Calculated properties

According to r2SCAN meta-GGA, La2AgZn4Ge3 (P-4m2) has an elastic constant (C11) of 135 GPa, an elastic constant (C12) of 48.5 GPa, an elastic constant (C13) of 62.8 GPa, an elastic constant (C33) of 130 GPa, an elastic constant (C44) of 46.4 GPa and an elastic constant (C66) of 43.1 GPa.
According to r2SCAN meta-GGA, CoCrAs (Pnma) has an elastic constant (C44) of 72.9 GPa, an elastic constant (C55) of 79.0 GPa and an elastic constant (C66) of 53.6 GPa.
At the r2SCAN meta-GGA level, ordered Hf0.75Ti0.25C (Pm-3m) shows an elastic constant (C11) of 516 GPa, an elastic constant (C12) of 110 GPa and an elastic constant (C44) of 184 GPa.
According to r2SCAN+U, NaMoO(P2O7) (P212121) has an elastic constant (C44) of 30.0 GPa, an elastic constant (C55) of 56.0 GPa and an elastic constant (C66) of 10.5 GPa.